DFT results

Task: estimate the HSE06 + SOC result for the InP/In0.25Al0.75As0.9375P0.0625 interface, strained to InP (001).
Answer: conduction-band edge of In0.25Al0.75As0.9375P0.0625 above that of InP 0.475 eV, valence-band edge of InP above that of In0.25Al0.75As0.9375P0.0625 -0.124 eV, calculated bandgap of InP 1.38 eV and calculated bandgap of In0.25Al0.75As0.9375P0.0625 1.73 eV